{"formula": "amorphous InGaZnO4 of low density (5.53 g/cm³)", "case": "O atom (bonded to 2 In and 2 Zn at 1.92 to 2.23 Å), defect-free, quenched sample 3", "xc": "HSE06 on r²SCAN geometries", "remark": "such values missed their lab check; a learned potential made the glass", "¹⁷O quadrupolar coupling constant C_Q [MHz]": -1.37}